Computed values

formula & symmetry & case & functional & result \\
\hline
F$_4$InNbO & #14 & - & r2SCAN+rVV10 & net magnetic moment μ 0.00 Bohr magnetons per atom \\
AsI$_2$In$_3$Te$_2$ & #156 & - & r2SCAN+rVV10 & electron density-of-states effective mass 0.13 m_e; effective electron mass m$_n$* in the direction of lowest mass 0.10 m_e; electron effective mass in the heaviest direction 0.32 m_e; splitting between the lowest and next conduction bands at the conduction band minimum 0.65 eV; hole DOS mass 3.15 m_e; hole effective mass in the lightest direction 1.29 m_e \\
CuNiSn$_2$ & #51 & - & r²SCAN & volume per atom 17.7 Å^3/atom \\
BBi$_3$Th$_5$ & #193 & - & r2SCAN+rVV10 & theoretical density 11.69 g/cm^3; energy relative to the most stable decomposition products -42 meV/atom; atomization energy per atom 5.75 eV atom⁻¹; DOS at E$_F$ 0.58 per eV per atom \\
AlAuTe$_2$ & #122 & non-spin-polarized & r2SCAN+rVV10 & volume per atom 29.6 Å^3/atom \\
LaNiZnGe2 & I-4m2 & - & r2SCAN+rVV10 & volume per atom 17.9 Å^3/atom \\
GeHg$_2$O$_4$ & #70 & - & HSE06 & computed band-gap energy 2.48 eV \\
BrLaS & #129 & - & PBE & net magnetic moment μ 0.00 Bohr magnetons per atom \\
PaPbRh & #216 & - & r²SCAN & volume per atom 24.2 Å^3/atom \\
Li3AlW2O9 & P3c1 & - & r²SCAN & high-frequency relative permittivity 4.75; frequency of the lowest Γ-point optical mode 85 cm-1; highest zone-centre phonon wavenumber with the longitudinal-optical (LO) correction 935 cm-1; mean wavenumber of the polar vibrational modes 157 cm-1 \\
AlHg$_2$PSe$_2$ & #9 & - & a calculation of effective masses (r2SCAN on HSE06's structure, without spin-orbit coupling) & hole effective mass in the lightest direction 0.26 m_e; effective hole mass m$_h$* along the direction of largest mass 1.35 m_e; vertical energy spacing from the valence band edge to the next band below 0.10 eV; smallest splitting between the lowest and next conduction bands near the conduction band minimum 0.87 eV; minimum splitting between the top two valence bands near the VBM 0.03 eV; larger of mean m$_e$* and mean m$_h$* at the r²SCAN level 0.54 m_e \\
HfIN & #63 & - & r2SCAN+D4 & formation energy per atom -1.68 eV atom⁻¹ \\
CuIn & P63/mmc & - & r²SCAN & volume per atom 18.6 Å^3/atom \\
ordered Ga$_{0.5}$Al$_{0.5}$Cl$_2$ & #88 & compare: mixture & RPBE & volume V from the Hammer–Hansen–Nørskov functional (RPBE) 42.37 Å^3/atom; RPBE enthalpy of formation ΔH$_f$ at 0 K -1.324 eV atom⁻¹ \\
In$_3$MgPdPt$_3$ & #166 & - & PBEsol & theoretical density 13.02 g/cm^3; DOS at E$_F$ 0.36 per eV per atom \\
Be$_2$CuIr & #225 & - & linear response in PBEsol & electron-phonon coupling constant 0.30 \\